DFT results

Calculations on Al$_{3}$Ga$_{3}$NP$_{5}$ (Cm) (ε_[010] = +2%, uniaxial) with GFN1-xTB (tight binding) yield an average volume per atom of 20.6 Å³/atom.
With PET-OMat-S (machine-learned potential), we obtain for PtNiGe2 (Pmn21) an average volume per atom of 15.5 Å³/atom.
Calculations on ordered ZnGe$_{0.5}$Si$_{0.5}$N$_{2}$ (Pc) (ε_[001] = -1.5%, uniaxial) with PBE yield an average volume per atom of 11.1 Å³/atom.
Calculations on ordered Sn$_{0.8}$Ge$_{0.2}$Se$_{0.2}$Te$_{0.8}$ (R3m) (under 1.5 GPa) with PBE yield an average volume per atom of 29.9 Å³/atom.